{"compound": "NO(a) → N(a) + O(a) on the (110) face of molybdenum precovered with oxygen at 10.7 atoms/nm²", "system": "supercell area of 1.12 nm²", "method": "RPBE//rev-vdW-DF2", "remark": "the layer rearranges into a higher form than its reference, and a lower one may exist; the layer has a lower arrangement that the search missed; the barrier may be too high, as the path starts above the reactants' lowest state; no saddle was found on the path", "energy of the proposed path's top above the adsorbed reactant [eV]": 0.44, "energy of the proposed path's top above the separately adsorbed products [eV]": 3.41}